{"formula": "alpha-Al2O3", "case": "Ca_{Al}-Cu_{i}, charge +2, spin 1, about C1 symmetry, nucleus: Cu with 6 O at 1.87 to 1.92 Å and 1 Al at 2.27 Å, part of the defect and with the most spin", "xc": "HSE", "Voronoi atomic spin population ρ [electrons]": 1.002, "site-projected net spin of s character (PAW sphere) [electrons]": -0.010, "spin-up minus spin-down p occupation in the atom's PAW sphere [electrons]": -0.018, "atomic d spin population ρ_d (PAW sphere) [electrons]": 1.029}
{"formula": "4H-CSi", "case": "S_{C}-v_{C}, 4H polytype, charge +1, spin 1/2, on the hexagonal site of C and the quasi-cubic site of C, about Cs symmetry, nucleus: Si with 3 C at 1.88 to 1.91 Å, with the most spin, mean of 2 alike", "xc": "HSE", "Voronoi atomic spin population ρ [electrons]": 0.225, "site-projected net spin of s character (PAW sphere) [electrons]": 0.025, "spin-up minus spin-down p occupation in the atom's PAW sphere [electrons]": 0.086, "atomic d spin population ρ_d (PAW sphere) [electrons]": 0.006}
{"formula": "argutite (GeO2)", "case": "Os_{Ge} center, charge 0, spin 1, about D2h symmetry, nucleus: Os with 6 O at 1.95 to 1.97 Å, part of the defect and with the most spin", "xc": "r2SCAN on HSE06 geometries", "Voronoi atomic spin population ρ [electrons]": 1.385}
{"formula": "zircon (O4SiZr)", "case": "F_{O}-La_{Zr}, charge +1, spin 1/2, about C1 symmetry, nucleus: Si with 4 O at 1.60 to 1.65 Å, 1.65 Å from the atom with the most spin", "xc": "DD-PBE0 on HSE06 geometries", "remark": "the defect's images may have set the spin's place", "Voronoi atomic spin population ρ [electrons]": -0.007}